Computed values

(110) indium monoantimonide surface, 6.9 Å film by PET-MAD-S 1.6+D3(BJ) (machine-learned potential) → surface energy 0.6 J/m²
NiCdSn2, (10-10) film, about 7 Å thick (on the ordered crystal's own axes), with Ge for the outermost Sn by DFT-PBEsol → mean distance to the nearest neighbour 2.490 Å, height between the outermost atoms 5.114 Å, distance from a replaced site to the nearest atom of the rest of the film 2.359 Å
cubic Nb6AlSn (space group Pm-3) by PET-OMat-S (machine-learned potential) (remark: doubtful: the cell and its end members may not have kept one structure) → energy of mixing from Nb3Al and Nb3Sn in the Pm-3n structure 4.968 meV/atom
beta-tritin tetranitride by SevenNet-l3i5 (machine-learned potential) → volume 17 Å³ per atom